Calculated properties

Cl-covered Si(100)-p(2×1) with all dimers doubly occupied (one Cl per dimer Si), surface Si atom (bonded to Cl and 2 Si, and to O of the adsorbate; 1.9 Å below the adsorbate-free surface's top heavy atom) beside reacted HCOOH (inserted into a surface Si-Si bond), adsorption density 0.85 nm⁻² by HSE06 ΔSCF on r2SCAN+rVV10 geometries (remark: other products may be lower) -> core-level Si 2p3/2 binding energy (from the vacuum level of the adsorbate-free surface, calibrated to one measured line) 106.62 eV, core-level Si 2p3/2 binding-energy shift (relative to the substrate's own line) 1.55 eV
CH3-terminated amorphous SiO2 (4.1 Si-CH3 nm⁻²), Si atom (in a molecule with no bond to the surface; bonded to 3 O and C) of intact adsorbed Si(nPr)(OMe)3, adsorption density 0.69 nm⁻² by PBEsol ΔSCF on r2SCAN+rVV10 geometries (remark: its lab check passed, but had no case like this; one small patch, and a learned potential made the glass) -> core-level Si 2p3/2 binding energy (from the vacuum level of the adsorbate-free surface, calibrated to one measured line) 106.30 eV, core-level Si 2p3/2 binding-energy shift (relative to the substrate's own line) -1.53 eV
bare NiSi(010), in the setting Pnma, whose b is the shortest axis, surface Si atom (bonded to 4 Ni and Si, and to O of the adsorbate; 0.2 Å above the adsorbate-free surface's top heavy atom) beside intact adsorbed N2O, coverage 0.89 per nm² by RPBE ΔSCF on r2SCAN+rVV10 geometries (remark: its lab check passed, but had no case like this; the thin slab distorts; the surface is metastable, as it has a lower form; at best metastable, as a reacted form is lower; a bond of the surface opens) -> core-level Si 2p3/2 binding energy (from the Fermi level, calibrated to one measured line) 99.84 eV, core-level Si 2p3/2 binding-energy shift (relative to the substrate's own line) 0.16 eV
bare CoSi2(111), ending in a Si-Co-Si trilayer, surface Si atom (bonded to 3 Co and 3 Si, and to Co of the adsorbate; 0.1 Å above the adsorbate-free surface's top heavy atom) beside intact adsorbed CoCp(CO)2, coverage 0.91 per nm² by r2SCAN ΔSCF on r2SCAN+rVV10 geometries (remark: its lab check passed, but had no case like this; partly dissociated, with a bond stretched by over 18%) -> core-level Si 2p3/2 binding energy (from the Fermi level, calibrated to one measured line) 99.06 eV, core-level Si 2p3/2 binding-energy shift (relative to the substrate's own line) -0.33 eV, initial-state part of the Si 2p3/2 shift (relative to the substrate's own line) -0.21 eV, final-state (screening) part of the Si 2p3/2 shift (relative to the substrate's own line) -0.12 eV
hydroxylated α-Al2O3(0001), with 15.3 bridging OH per nm², Si atom (bonded to 3 Cl and Si, and to O of the surface) of intact adsorbed Si2Cl6, coverage 0.73 per nm² by PBEsol ΔSCF on r2SCAN+rVV10 geometries (remark: its lab check passed, but had no case like this; partly dissociated, with a bond stretched by over 18%; a bond of the surface opens) -> core-level Si 2p3/2 binding energy (from the vacuum level of the adsorbate-free surface, calibrated to one measured line) 106.11 eV